formula & space group & system & method & result \\
\hline
InGa3Al2N6 & P-4m2 & - & r2SCAN & lowest optical phonon frequency at Γ (imaginary shown as negative) 96.93 1/cm; average lattice thermal conductivity at 300 K 76.23 W/m-K; κ_ph(300 K) perpendicular to the c axis 94.26 W/m-K; κ_ph ∥ c at 300 K 40.19 W/m-K; lattice thermal conductivity (κ_xx + κ_yy + κ_zz)/3 at 300 K with one isotope per element 80.81 W/m-K \\
Ca4Au2BiP & P2/m & - & r2SCAN & lowest optical phonon frequency at Γ (imaginary shown as negative) 31.14 1/cm \\
NbZr₅N₆ & P4/mmm & - & PBEsol & lowest optical phonon frequency at Γ (imaginary shown as negative) 91.97 1/cm \\
GaN (gallium(III) nitride) & - & +6.75% [11̄00]/[112̄0] shear strain & LDA & lowest optical phonon frequency at Γ (imaginary shown as negative) 133.3 1/cm \\
TiMo2RuN2 & Imm2 & - & SevenNet-0 (machine-learned potential) & lowest optical phonon frequency at Γ (imaginary shown as negative) 52.93 1/cm \\
WNbS₂Se₂ & P3m1 & - & r2SCAN+D3(BJ) & lowest optical phonon frequency at Γ (imaginary shown as negative) 23.83 1/cm \\
TaTe₄ (tantalum tetratelluride) & P4/mcc & uniaxially strained by +1.6% along [001] & PET-OMAD-S (machine-learned potential) & lowest optical phonon frequency at Γ (imaginary shown as negative) 67.62 1/cm \\
SiGe7 & P-4m2 & -3% uniaxial strain along [110] & PET-OMAD-S (machine-learned potential) & lowest optical phonon frequency at Γ (imaginary shown as negative) 65.41 1/cm \\